First-principles data

Task: estimate the optB88-vdW result for Li2PbNAs [P4/mmm].
Answer: elastic tensor component C33 117.5 GPa, elastic tensor component C44 13.76 GPa, VRH Poisson's ratio 0.303, aggregate compressional wave velocity VP 3.928 km s⁻¹, speed of sound (shear waves, polycrystal) 2.090 km s⁻¹ and θD^el 270.0 K

Q: What does r2SCAN meta-GGA give for VN (vanadium mononitride) [P63/mmc] (remark: doubtful)?
A: The mean carrier speed at the Fermi energy is 2.549 10⁵ m/s.

Q: What does DFT (PBE) give for Mg6CdFeO8 [P4/mmm] (-0.5% biaxial strain in the (001) plane)?
A: The unit-cell edge length a is 4.358 Å, the unit-cell edge length c is 8.696 Å, the volumetric mass density is 4.444 g cm⁻³, the mean nearest-neighbor separation is 2.128 Å, the shortest Cd nearest-neighbour distance is 2.179 Å and the maximum distance from Cd to its first-shell neighbors is 2.306 Å.

Q: What does DFT-LDA give for α-titanium [P63/mmc]?
A: The DOS near EF (about ±0.2 eV) is 1.061 states/eV per atom and the mean carrier speed at the Fermi energy is 2.771 10⁵ m/s.

Q: What does SevenNet-l3i5 (machine-learned potential) give for HfSi3O8 [C2] (at 9 GPa)?
A: The average volume per atom is 10 Å3/atom.

Q: What does rev-vdW-DF2 give for Pd3Bi2AlI2 [I-4m2]?
A: The theoretical band gap is 0.0 eV.

Q: What does DFT (PBE) give for pyrochlore Y2Mn2O7 (no spin) (remark: doubtful: it includes the strain energy of another functional's geometry)?
A: The total energy relative to the ferromagnetically initialized calculation is 1627 meV per Mn atom.

Q: What does r2SCAN+rVV10 give for ZrPtSe2Te2 [P2/m]?
A: The DOS near EF (about ±0.2 eV) is 0.266 states/eV per atom.

Task: estimate the rev-vdW-DF2 result for Sn2AsBr [Amm2] (-3% uniaxial strain along [100]).
Answer: DOS near EF (about ±0.2 eV) 0.218 states/eV per atom, mean carrier speed at the Fermi energy 4.632 10⁵ m/s, total energy per atom referenced to zero strain 3.124 meV per atom and uniaxial stress σ (positive in tension) -1.057 GPa

Q: What does SevenNet-0 (machine-learned potential) give for BaPbHf2O6 [Pmm2]?
A: The average volume per atom is 15 Å3/atom.

Task: estimate the DFT (PBE) result for MgSbF5 [P21/c] (+1.6% biaxial strain in the (010) plane).
Answer: theoretical Eg^dir 4.308 eV

Task: estimate the PET-OMat-S (machine-learned potential) result for η2-AlCu [C2/m].
Answer: ΔHf -0.2 eV atom⁻¹
When it is measured, the formation enthalpy is -9.8 kcal/mol, or -0.212 eV/atom (298 K).